DFT results

SnPbTi2O6 [I4mm] by MACE-MPA-0 (machine-learned potential) → ΔEf -2.48 eV atom⁻¹
Mg3Y3PdAuCu [P3] by HISS → near-Fermi-level density of states (DOS, window half-width ≈ 0.4 eV) 0.622 states/eV per atom
Ta4Ga2C, slab model of the (100) surface, slab thickness of about 7 Å, surface indexed in the ordered cell by HSE06 hybrid DFT → near-Fermi-level density of states (DOS, window half-width ≈ 0.2 eV) 0.422 states/eV per atom
La6In2NO [Fm-3m], Ge substituting for In, 1 in 8 by r2SCAN meta-GGA → a 10.19 angstrom, average distance from the impurity site to the 12 nearest atoms 3.556 angstrom, lattice volume change on a per-atom basis -0.865 %
Au2In [Cmc21], (100) surface, 6.6 Å film by DFT (PBEsol) (remark: doubtful: the cells may differ in a second way, such as a distortion that only some of them made, so their differences needn't come from the stated change) → near-Fermi-level density of states (DOS, window half-width ≈ 0.2 eV) 0.383 states/eV per atom
Hf2SnS4Se2 [P3m1], neutral S vacancy (site 3 of 4), 36-atom cell by GAM → computed width of the largest electronic gap close to EF 0.409 eV, computed ε(lowest unoccupied) − ε(highest occupied) 0.409 eV
LaPbO2Cl [P21/m] by DFT (PBEsol) → lowest zone-centre optic mode frequency (negative when imaginary) 60.29 cm^-1
MnCo4Ge6 [I-42m], (001) surface, 12.8 Å film by DFT-LDA → net magnetization 0.41 μB per atom
Mo2Re2S5Te2Se [Pm] by r2SCAN+rVV10+SOC (remark: doubtful: it includes the strain energy of another functional's geometry) → energy relative to the composition-weighted average of Mo2Re2S5Te3 and Mo2Re2S5Se3 in their Pm forms -6.490 meV per atom
Y6PdPtAg4 [I4/mmm] by r2SCAN meta-GGA → near-Fermi-level density of states (DOS, window half-width ≈ 0.4 eV) 0.654 states/eV per atom, energy relative to the composition-weighted average of Y3PtAg2 and Y3PdAg2 in their P4/mmm forms -3.030 meV per atom
CaMg5ZnCu [Imm2] by HSEsol → mean atomic volume 22.0 Å3/atom
Heusler FeCo2Ge, Pb-for-Fe substitution, 1/8 substitution by r2SCAN meta-GGA → substitution energy 3.84 eV
cubic cesium silver iron chloride, (110) slab, 14.3 Å thin film by HSE06 hybrid DFT (remark: not the ground state) → maximum atom-resolved spin moment 4.165 μ_B
CaBi [P6_3/mmc], (10-10) slab, 12.6 Å thin film by SG4 → vacuum work function 2.76 eV
PuI3 [Cmcm], sheet, 2 layers by r2SCAN+D3(BJ) → ionisation energy 5.55 eV
MgHg4Se2S2Te [C2] by DFT (PBEsol) → ΔEf -0.40 eV atom⁻¹